DFT results

formula & symmetry & system & functional & remark & result \\
\hline
aluminum nitride (AlN) & - & $\mathrm{C_{Al}}$ defect, charge 0, spin 1/2, about Cs symmetry, nucleus: Al with 4 N at 1.87 to 1.94 Å, 2.76 Å from the atom with the most spin, mean of 2 alike & DD-PBE0 on HSE06 geometries & the sign means little, as η is near 1 & quadrupole coupling eQVzz/h of ²⁷Al -3.99 MHz \\
sapphire (alumina) & - & $\mathrm{N_{O}}$ defect, charge 0, spin 1/2, about C2 symmetry, nucleus: Al with 5 O at 1.86 to 2.00 Å and 1 N at 1.89 Å, 1.89 Å from the atom with the most spin, mean of 2 alike & DD-PBE0 on HSE06 geometries & - & quadrupole coupling eQVzz/h of ²⁷Al -5.80 MHz; net spin on the atom (in its Voronoi cell) 0.003 electrons \\
sinoite (disilicon dinitride oxide) & - & $\mathrm{H_{i}}$–$\mathrm{Al_{Si}}$ complex, charge +1, spin 1/2, about C1 symmetry, nucleus: Al with 1 O at 1.68 Å and 3 N at 1.78 to 1.93 Å, part of the defect, 1.88 Å from the atom with the most spin & r2SCAN on HSE06 geometries & the sign means little, as η is near 1 & quadrupole coupling eQVzz/h of ²⁷Al -11.6 MHz \\
quartz (silica) & P3$_2$21 & $\mathrm{N_{O}}$–$\mathrm{Al_{Si}}$ complex, charge +1, spin 1/2, about C1 symmetry, nucleus: Al with 3 O at 1.66 to 1.95 Å and 1 N at 1.92 Å, part of the defect, 1.92 Å from the atom with the most spin & r2SCAN on HSE06 geometries & - & quadrupole coupling eQVzz/h of ²⁷Al -17.3 MHz; net spin on the atom (in its Voronoi cell) -0.003 electrons \\